{"compound": "Cu4 Ge4 La3 (1 2 1) surface", "space_group": "Immm", "method": "r²SCAN", "remark": "on (121), nearest to Ge and La", "barrier to splitting gaseous NH3 in r2SCAN [eV]": 0.17, "barrier to splitting adsorbed NH3 in r2SCAN [eV]": 1.06, "transition-state energy for splitting NH3 in r2SCAN [eV]": 0.17, "energy of NH3's fragments side by side in r2SCAN [eV]": -0.87}
{"compound": "La2 Ni2 Zn1 (0 1 1) surface", "space_group": "Immm", "method": "r²SCAN", "barrier to splitting gaseous NH3 in r2SCAN [eV]": 0.00, "barrier to splitting adsorbed NH3 in r2SCAN [eV]": 0.43, "transition-state energy for splitting NH3 in r2SCAN [eV]": -0.28, "adsorption energy of whole NH3 in r2SCAN [eV]": -0.71, "energy of NH3's fragments side by side in r2SCAN [eV]": -1.85}
{"compound": "Cu1 Sb2 Th1 (1 1 2) surface", "space_group": "P4/nmm", "method": "r²SCAN", "remark": "on (112), with the saddle 0.35 eV below the gas", "barrier to splitting gaseous NH3 in r2SCAN [eV]": 0.00}
{"compound": "LaNiGa2", "space_group": "Cmcm", "system": "(131) surface", "method": "r²SCAN", "barrier to splitting gaseous NH3 in r2SCAN [eV]": 0.00, "barrier to splitting adsorbed NH3 in r2SCAN [eV]": 0.86, "transition-state energy for splitting NH3 in r2SCAN [eV]": 0.00, "adsorption energy of whole NH3 in r2SCAN [eV]": -0.86, "energy of NH3's fragments side by side in r2SCAN [eV]": -1.22}